First-principles data

formula  functional  remark  result
GaAsSb (Sb content 12.5%)/In0.5Ga0.5P0.75Sb0.25 on GaAs(001)  HSE06+SOC  -  conduction band discontinuity ΔE_c (positive if higher in the second layer) 0.147 eV; valence band discontinuity ΔE_v (positive if higher in the first layer) -0.0165 eV; calculated band gap of the first layer 1.06 eV; calculated band gap of the second layer 1.19 eV
AlGaN2(110) [Pmc21] [wurtzite (10-10)] with a titanium monosilicide (210) [Pnma] overlayer, lattice match 2  r²SCAN+rVV10 with HSE06 band edges  this method failed a lab check: a barrier's change between two metals on one substrate  electron barrier height 1.86 eV; hole barrier height 2.53 eV
Pnma LaYO3(110) on Pnna BiNbO4(010)  r²SCAN+rVV10 with HSE06 band edges  -  valence band discontinuity ΔE_v (positive if higher in the film) -0.843 eV; conduction band discontinuity ΔE_c (positive if higher in the film) 1.37 eV
strontium tungstate (001) [I41/a] grown on calcium oxide (100) [Fm-3m]  r²SCAN+rVV10 with HSE06 band edges  -  valence band discontinuity ΔE_v (positive if higher in the film) -2.15 eV; conduction band discontinuity ΔE_c (positive if higher in the film) -1.51 eV